BEEF-vdW gives hexagonal intermetallic Cu13Zn3 in P-6m2 an electronic density of states near the Fermi level (within about 0.4 eV) of 0.276 states/eV per atom. DFT (r2SCAN) gives the Se_O defect in rhombohedral HfZr3O (hafnium zirconium oxide) in R-3m (1 in 7) an electronic density of states near the Fermi level (within about 0.4 eV) of 0.715 states/eV per atom. DFT (PBEsol) gives Pb substituting for Sb in Hf4SbAs2P in P-6m2 (1 in 4) an electronic density of states near the Fermi level (within about 0.4 eV) of 0.326 states/eV per atom. SOGGA gives 9R-BaRuO3 in R-3m an electronic density of states near the Fermi level (within about 0.4 eV) of 0.605 states/eV per atom.